Simulation summary

- NiGe(BO3)2 (space group R-3), at 600 K: r²SCAN+U 50% thermal conductivity accumulation frequency 121 cm-1, 90% thermal conductivity accumulation frequency 281 cm-1
- MgMnN₂ (space group R-3m): r2SCAN meta-GGA (remark: without LO-TO splitting) ω_max(Γ) 688 cm-1
- BaSn₂Te₃ (space group P-3m1): HSE06 hybrid DFT optical permittivity ε_opt 14.1, refractive index n 3.76, linear birefringence 0.585, normal-incidence reflectance below the band gap 0.336, αel 41.5 Å³ per formula unit
- AlTi₇N₈ (space group Fm-3m), N 1s XPS peak, reference: TiN, in space group 225: r2SCAN meta-GGA EB referred to the Fermi level 397.15 eV, core-level binding energy shift -0.02 eV, initial-state core-level shift -0.12 eV, final-state contribution to the CLS 0.10 eV
- Tl₆TeO₁₂ (space group R-3): r²SCAN + SOC (remark: The undoped crystal's own electrons and holes change the coefficient by 10 μV/K or more up to 10²⁰ per cm³ at 300 K, up to 10²¹ at 600 K and up to 10²¹ at 900 K, and the second set's often at heavier doping and lower temperature too. Those values, of which some even have their sign reversed, hang on the gap, and on giving electrons and holes the same relaxation time. r2SCAN usually makes a gap too narrow. HSE06 gives these bands a gap of 0.81 eV; The holes are so heavy that they may hop rather than move in bands, which the calculation assumes) ratio of electrical conductivity to relaxation time at 300 K without doping 0.80 ×10¹⁸ per Ω m s, ratio of electrical conductivity to relaxation time at 600 K without doping 3.7 ×10¹⁸ per Ω m s, ratio of electrical conductivity to relaxation time at 900 K without doping 7.6 ×10¹⁸ per Ω m s
- double perovskite Ba₂YBiO₆, hole transport: r²SCAN + SOC thermoelectric power at 300 K and a carrier density of 1e+18 cm⁻³ 745 uV/K, thermoelectric power at 300 K and a carrier density of 1e+19 cm⁻³ 547 uV/K, thermoelectric power at 300 K and a carrier density of 1e+20 cm⁻³ 350 uV/K, thermoelectric power at 300 K and a carrier density of 1e+21 cm⁻³ 162 uV/K
- CuInTeS (space group I212121): r²SCAN+rVV10 Te a-axis RMS displacement at 298 K 0.111 Å, Te rms displacement from equilibrium along b, ⟨u_b²⟩^(1/2), at 298 K 0.104 Å, Te c-axis RMS displacement at 298 K 0.107 Å, S a-axis RMS displacement at 298 K 0.106 Å, S rms displacement from equilibrium along b, ⟨u_b²⟩^(1/2), at 298 K 0.107 Å, S c-axis RMS displacement at 298 K 0.109 Å
- Na₂CdGe₂S₆ (space group Cc): r2SCAN meta-GGA (remark: signs depend on the cell's orientation) ionic contribution to the clamped EO tensor element r62 0.59 pm/V, ionic contribution to the clamped EO tensor element r51 -0.25 pm/V, ionic contribution to the clamped EO tensor element r21 0.16 pm/V, ionic contribution to the clamped EO tensor element r53 -0.18 pm/V, ionic contribution to the clamped EO tensor element r33 0.23 pm/V, ionic contribution to the clamped EO tensor element r11 0.31 pm/V
- GeSi7O16 (space group P3121), holes: HSE06 + SOC (remark: The holes are so heavy that they may hop rather than move in bands, which the calculation assumes) thermoelectric power at 900 K and a carrier density of 1e+18 cm⁻³ 884 uV/K, thermoelectric power at 900 K and a carrier density of 1e+19 cm⁻³ 686 uV/K, thermoelectric power at 900 K and a carrier density of 1e+20 cm⁻³ 487 uV/K, thermoelectric power at 900 K and a carrier density of 1e+21 cm⁻³ 291 uV/K
- MgGa₂TiO₆ (space group R3): r2SCAN meta-GGA maximum thickness-shear electromechanical coupling coefficient k² 5.6 %, maximum e31,f 1.43 C/m², max. energy harvesting FoM 13.7 GPa
- BaSrTe₂ (space group P4/mmm): r²SCAN+rVV10 vibrational free energy F_vib at T = 50 K 15 meV per atom, vibrational free energy F_vib at T = 100 K 6 meV per atom, vibrational free energy F_vib at T = 200 K -26 meV per atom, vibrational free energy F_vib at T = 298 K -70 meV per atom, vibrational free energy F_vib at T = 600 K -250 meV per atom, vibrational free energy F_vib at T = 1000 K -550 meV per atom
- Ca₂MnHfO₆ (space group P2₁/c): r²SCAN+U (remark: without LO-TO splitting) ω_max(Γ) 792 cm-1